Calculated properties

Q: What does DFT-r2SCAN give for cubic CuAl [Pm-3m] (in the NiAl lattice) (remark: doubtful)?
A: The incompressibility is 201 GPa.

Q: What does SevenNet-l3i5 (machine-learned potential) give for CoP2O6 [P-31m] (on the lattice of CoAs2O6)?
A: The incompressibility is 74 GPa.

Task: estimate the PET-OMAD-S (machine-learned potential) result for monoclinic In₂Sc₃GaN₆ [Pm].
Answer: incompressibility 188 GPa

Q: What does r2SCAN+rVV10 give for trigonal SnGeTe₃ [P-31m]?
A: The incompressibility is 27 GPa.

Task: estimate the PET-MAD-S 1.6 (machine-learned potential) result for cubic BaTaO₃ [Pm-3m].
Answer: incompressibility 177 GPa

Task: estimate the DFT-PBEsol result for Y3ZrAs4 [Cmmm].
Answer: incompressibility 94 GPa

Q: What does DFT-HSE06 give for Sr2In6Si [P-3m1]?
A: The incompressibility is 41 GPa.

Task: estimate the DFT-PBEsol result for monoclinic BaTeF₆ [C2].
Answer: incompressibility 33 GPa

Q: What does GFN1-xTB (tight binding) give for rhombohedral ordered GaP₀.₅As₀.₅ [R-3m]?
A: The incompressibility is 53 GPa.

Q: What does SevenNet-0 (machine-learned potential) give for tetragonal Y₁₂InSn₃ [P4/mmm]?
A: The incompressibility is 51 GPa.

Task: estimate the SevenNet-l3i5 (machine-learned potential) result for rhombohedral Mg₂YSbO₆ [R3].
Answer: incompressibility 137 GPa

Q: What does DFT-r2SCAN give for trigonal In₃AlGa₂P₃Sb₃ [P31m]?
A: The incompressibility is 60 GPa.